First-principles data

Task: estimate the hybrid DFT (HSE06) result for the O–Mo complex (O_i–Mo_In) in cubic diindium trioxide (charge 0, spin 1/2, on the In site with 6 O at a mean 2.19 Å, about C1 symmetry, nucleus: In with 7 O at 2.14 to 2.30 Å, 3.52 Å from the atom with the most spin).
Answer: quadrupole coupling eQVzz/h of ¹¹⁵In 130 MHz, field-gradient asymmetry η 0.86, net spin on the atom (in its Voronoi cell) 0.005 electrons, net s spin on the atom (in its PAW sphere) 0.004 electrons and net p spin on the atom (in its PAW sphere) 0.002 electrons